## Ni2GaO5B [Pbam, no. 55]
HSE results
formation energy from the elements: -1.9 eV/atom

## holmium tritelluride [P-3m1, no. 164]
r²SCAN+D4 results
formation energy from the elements: -0.9 eV/atom